According to r2SCAN+rVV10, the Mn_Cu defect in Ca2YCu2 [P4/mbm] (site fraction 1/12) (remark: doubtful) has a net spin magnetisation per cell of 3.774 μ_B. At the HSE06 level, a neutral Zr vacancy in Mg3Hf3Zr [P63/m] (28-atom cell) shows a density of states within about 0.4 eV of the Fermi energy of 0.659 states/eV per atom. At the PBEsol level, Co2Ga2Ge [P-3m1] shows a formation energy of -0.32 eV per atom. According to SevenNet-0 (machine-learned potential), Ni2In3Sb [Fmm2] has an atomic volume of 19.1 Å^3/atom. At the r2SCAN level, the Mn_Al defect in aluminium diboride [P6/mmm] (site fraction 1/24) shows a density of states within about 0.4 eV of the Fermi energy of 0.123 states/eV per atom, a near-E_F spin polarization of 3.06 %, a net spin magnetisation per cell of 2.908 μ_B and a maximum local spin moment of 3.184 μ_B. According to r2SCAN, the (111) surface of L12 PtNi3 [Pm-3m] (8.3 Å film) has a work function Φ of 4.86 eV. According to r2SCAN, a neutral Al-on-Ag antisite in BaAgAlGe2 [I-4m2] (25-atom cell) has a density of states within about 0.4 eV of the Fermi energy of 0.351 states/eV per atom. At the r2SCAN level, the (001) facet of aluminium [P4132] (d_slab = 10.4 Å) shows a theoretical band gap of 0.00 eV. Measurements on bulk Al (phase not stated) find a band gap of 0 eV (a metal, no gap). According to HSE06, Ti2Mo [I4/mmm] has a density of states within about 0.4 eV of the Fermi energy of 1.033 states/eV per atom. According to PBEsol, the (100) surface of KLiMgO2 [C2/m] (9.3 Å film) has a conduction band minimum below the vacuum level of 1.62 eV. At the r2SCAN level, the Ni_Co defect in CaCo4Cu3O12 [Im-3] (site fraction 1/8) shows a density of states within about 0.4 eV of the Fermi energy of 0.285 states/eV per atom, a near-E_F spin polarization of 11.52 %, a net spin magnetisation per cell of 13 μ_B and a maximum local spin moment of 1.461 μ_B. According to LDA, the (010) facet of NiAgSe3 [C2/m] (d_slab = 11.6 Å) has a density of states within about 0.2 eV of the Fermi energy of 0.689 states/eV per atom.